the study of adsorption in HSE06 (starting from r²SCAN's structures) run on HgGeS (space group #11), (102) slab finished: energy of adsorption of CO from the Heyd–Scuseria–Ernzerhof (HSE06) functional = 0.00 eV
the study of adsorption in HSE06 (starting from r²SCAN's structures) run on B2 ScRh, (110) slab finished: energy of adsorption of CO from the Heyd–Scuseria–Ernzerhof (HSE06) functional = -1.96 eV
the study of adsorption in HSE06 (starting from r²SCAN+rVV10's structures) run on Bi14PdBr16 (space group #2), (1-10) slab finished: energy of adsorption of CO from the Heyd–Scuseria–Ernzerhof (HSE06) functional = -0.06 eV
the study of adsorption in HSE06 (starting from r²SCAN's structures) run on delafossite LuAgO2, (01-12) slab finished: energy of adsorption of CO from the Heyd–Scuseria–Ernzerhof (HSE06) functional = -0.26 eV
the study of adsorption in HSE06 (starting from r²SCAN+rVV10's structures) run on HfGeTe3 (space group #62), (001) slab finished: energy of adsorption of CO from the Heyd–Scuseria–Ernzerhof (HSE06) functional = 0.03 eV
the study of adsorption in HSE06 (starting from r²SCAN's structures) run on NiIrSi (space group #62), (210) slab finished: energy of adsorption of CO from the Heyd–Scuseria–Ernzerhof (HSE06) functional = -2.186 eV
the study of adsorption in HSE06 (starting from r²SCAN+rVV10's structures) run on YInTe3 (space group #12), (100) slab, slab: large finished: energy of adsorption of CO from the Heyd–Scuseria–Ernzerhof (HSE06) functional = -0.51 eV
the study of adsorption in HSE06 (starting from r²SCAN's structures) run on Pt2Ga (space group Pmma), (610) surface finished: energy of adsorption of CO from the Heyd–Scuseria–Ernzerhof (HSE06) functional = -1.80 eV